formula; system; theory; remark; result
the aqueous cleavage of the Zr-O bond of Zr(OH)2F-OZr(OH)3 (a cluster model of ZrO2) by F⁻; 3 further explicit waters, etchant at 1 mol/L, a path on which the metal first binds the new group; ωB97M-V/C-PCM//B3LYP-D4; "this method missed its lab check; the metal has fewer neighbors than in many solids, so may react far more easily than its film; the metal may hold too few waters; ωB97M-V's barriers on metals are below measured ones; forms with a further bridge, which can be much lower, were left out"; "Gibbs energy barrier at 25 °C (largest rise from the reactants or any minimum reached first) 68.3 kJ/mol; log10 of the Eyring rate per bond in s⁻¹ (25 °C, 1 mol/L of etchant) 0.8"
the aqueous cleavage of the Y-O bond of Y(OH)2(H2O)-OY(OH)2(H2O) (a cluster model of Y2O3) by water; 3 further explicit waters, in pure water, hydrolysis; ωB97M-V/SMD//B3LYP-D4; "this method missed its lab check; rough, as its top isn't a saddle; the metal has fewer neighbors than in many solids, so may react far more easily than its film; the metal may hold too few waters; ωB97M-V's barriers on metals are below measured ones; forms with a further bridge, which can be much lower, were left out"; "Gibbs energy barrier at 25 °C (largest rise from the reactants or any minimum reached first) 38.9 kJ/mol; log10 of the Eyring rate per bond in s⁻¹ (25 °C, in pure water) 6.0"
attack of aqueous H₃PO₄ that severs the Zn–O bond of Zn(OH)(H₂O)₂–OIn(OH)₂(H₂O) (a molecular model of indium, gallium, zinc or tin oxides such as IGZO or ITO); 3 further explicit waters, etchant at 1 mol/L, a path on which the metal first binds the new group; PBE0-D3(BJ)/SMD//B3LYP-D4; "this method missed its lab check; the metal has fewer neighbors than in many solids, so may react far more easily than its film; the metal may hold too few waters; ωB97M-V's barriers on metals are below measured ones; forms with a further bridge, which can be much lower, were left out"; "Gibbs energy barrier at 25 °C (largest rise from the reactants or any minimum reached first) 23.8 kJ/mol; log10 of the Eyring rate per bond in s⁻¹ (25 °C, 1 mol/L of etchant) 8.6"
aqueous cleavage of the In-O bond of In(OH)2(H2O)-OZn(OH)(H2O)2 (a cluster model of an oxide of In, Ga, Zn or Sn, such as IGZO or ITO) by HCl; 3 further explicit waters, etchant at 1 mol/L, its parts already together, a path on which the metal first binds the new group; ωB97M-V/SMD//B3LYP-D4; "this method missed its lab check; the metal has fewer neighbors than in many solids, so may react far more easily than its film; the metal may hold too few waters; ωB97M-V's barriers on metals are below measured ones; forms with a further bridge, which can be much lower, were left out"; "Gibbs energy barrier at 25 °C (largest rise from the reactants or any minimum reached first) 29.8 kJ/mol; log10 of the Eyring rate per bond in s⁻¹ (25 °C, 1 mol/L of preassociated etchant) 7.6"
aqueous cleavage of the Si-O bond of Si(CH2CH2CF3)(OH)2-OSiH3 (a cluster model of a low-k film or a silane's monolayer) by F⁻; 3 further explicit waters, etchant at 1 mol/L, associative path; ωB97M-V/SMD//B3LYP-D4; this method missed its lab check; "Gibbs energy barrier at 25 °C (largest rise from the reactants or any minimum reached first) 64.1 kJ/mol; log10 of the Eyring rate per bond in s⁻¹ (25 °C, 1 mol/L of etchant) 1.6; log10 of the second-order Eyring rate constant per bond in L mol⁻¹ s⁻¹ (25 °C, dilute limit) 1.6"
H₂O₂-mediated Ge–O bond scission in the GeO₂ model cluster Ge(OGeH₃)(OH)₂-OGeH₃ in water without cleavage of the etchant's O–O bond; 3 further explicit waters, etchant at 1 mol/L, associative path; r2SCAN-D4/SMD//B3LYP-D4; "this method missed its lab check; a lower path may exist"; "Gibbs energy barrier at 25 °C (largest rise from the reactants or any minimum reached first) 52.7 kJ/mol; log10 of the Eyring rate per bond in s⁻¹ (25 °C, 1 mol/L of etchant) 3.6"
the aqueous cleavage of the Si-N bond of Si(OH)3-NHSi(OH)3 (a cluster model of silicon nitride) by acid hydrolysis with H3O⁺; 3 further explicit waters, etchant at 1 mol/L, associative path; ωB97M-V/SMD//B3LYP-D4; "this method missed its lab check; ωB97M-V's Si-N barriers are far below those from measured etch rates"; "Gibbs energy barrier at 25 °C (largest rise from the reactants or any minimum reached first) 38.4 kJ/mol; log10 of the Eyring rate per bond in s⁻¹ (25 °C, 1 mol/L of etchant) 6.1; log10 of the second-order Eyring rate constant per bond in L mol⁻¹ s⁻¹ (25 °C, dilute limit) 6.1"
the aqueous cleavage of the Si-Si bond of SiH2(OH)-Si(SiH3)(GeH3)2 (a cluster model of SiGe) by HF; 3 further explicit waters, etchant at 1 mol/L, an alternative to the lowest path found, associative path; LC-ωPBE-D3(BJ)/SMD//B3LYP-D4; this method missed its lab check; Gibbs energy barrier at 25 °C (largest rise from the reactants or any minimum reached first) 84.8 kJ/mol
the aqueous cleavage of the B-O bond of B(OH)2-OSi(OH)3 (a cluster model of borosilicate glass) by H3PO4; 2 further explicit waters, etchant at 1 mol/L, an alternative to the lowest path found, associative path; r2SCAN-D4/SMD//B3LYP-D4; this method missed its lab check; Gibbs energy barrier at 25 °C (largest rise from the reactants or any minimum reached first) 57.1 kJ/mol
reaction of HO₂⁻ with SiF₂-Si in aqueous solution (Si-Si bond oxidation, (100)-like edge of a Si10 cage cluster capped with H); 3 further explicit waters, etchant at 1 mol/L, an alternative to the lowest path found, multistep oxidation; ωB97M-V/SMD//B3LYP-D4; "this method missed its lab check; rough, as a constrained structure stands in for a saddle"; Gibbs energy barrier at 25 °C (largest rise from the reactants or any minimum reached first) 34.1 kJ/mol
breaking of the silicon-silicon bond in SiH₂(SiH₃)-SiH₃ (a molecular model of silicon) by the NH₂O⁻ ion in water; 3 further explicit waters, etchant at 1 mol/L, an alternative to the lowest path found, associative path; LC-ωPBE-D3(BJ)/SMD//B3LYP-D4; this method missed its lab check; Gibbs energy barrier at 25 °C (largest rise from the reactants or any minimum reached first) 83.9 kJ/mol
aqueous cleavage of the Si-O bond of Si(OH)3-OCH3 (a cluster model of deposited SiO2) by HF2⁻; 3 further explicit waters, etchant at 1 mol/L, an alternative to the lowest path found, associative path; ωB97M-V/C-PCM//B3LYP-D4; this method missed its lab check; Gibbs energy barrier at 25 °C (largest rise from the reactants or any minimum reached first) 57.8 kJ/mol
GeH₃-SiH₃ + HO₂⁻ reaction in aqueous solution (Ge–Si bond oxidation, SiGe cluster model); 3 further explicit waters, etchant at 1 mol/L, multistep oxidation; LC-ωPBE-D3(BJ)/SMD//B3LYP-D4; "this method missed its lab check; ωB97M-V's barriers for Ge and SiGe are far above those from measured etch rates"; "Gibbs energy barrier at 25 °C (largest rise from the reactants or any minimum reached first) 69.6 kJ/mol; log10 of the Eyring rate per bond in s⁻¹ (25 °C, 1 mol/L of etchant) 0.6"
oxidation of the Si-Si linkage in SiH₂(SiH₃)-SiH₃ (a molecular model of silicon) in aqueous media with H₂O₂ as the oxidant; 3 further explicit waters, etchant at 1 mol/L, an alternative to the lowest path found, multistep oxidation; ωB97M-V/SMD//B3LYP-D4; this method missed its lab check; Gibbs energy barrier at 25 °C (largest rise from the reactants or any minimum reached first) 140.4 kJ/mol
HF₂⁻-induced rupture of the Si–C bond of Si(CH₂SiH₃)₂(OH)-CH₂SiH₃ (a molecular model of SiC or SiCO) in aqueous media; 3 further explicit waters, etchant at 1 mol/L, an alternative to the lowest path found, dissociative path; LC-ωPBE-D3(BJ)/SMD//B3LYP-D4; "this method missed its lab check; rough, as a constrained structure stands in for a saddle"; Gibbs energy barrier at 25 °C (largest rise from the reactants or any minimum reached first) 173.5 kJ/mol
the aqueous cleavage of the Si-N bond of Si(NH2)2F-NHSiH3 (a cluster model of silicon nitride) by HF with HCl; 3 further explicit waters, etchant at 1 mol/L, its parts already together, associative path; ωB97M-V/C-PCM//B3LYP-D4; "this method missed its lab check; probably overstates the barrier, as another protonated group would leave first; ωB97M-V's Si-N barriers are far below those from measured etch rates"; "Gibbs energy barrier at 25 °C (largest rise from the reactants or any minimum reached first) 26.9 kJ/mol; log10 of the Eyring rate per bond in s⁻¹ (25 °C, 1 mol/L of preassociated etchant) 8.1"